Computed values

[HSE06] O vacancy with added 2 H near the interface of amorphous Al2O3 on ZnO(11-20), at a depth of 0.5 Å in the ZnO from interface 1 (remark: one site in one model; the passivant doesn't stay bonded at the defect; a nearby site is lower; a lower state of another sort isn't counted; not checked against measurements): binding energy (positive if bound) relative to 2 separate atoms of interstitial H 5.5 Å into the ZnO (Fermi level at the VBM of ZnO) = 1.32 eV, binding energy (positive if bound) relative to 2 separate atoms of interstitial H 5.5 Å into the ZnO (Fermi level at mid-gap of ZnO) = 1.32 eV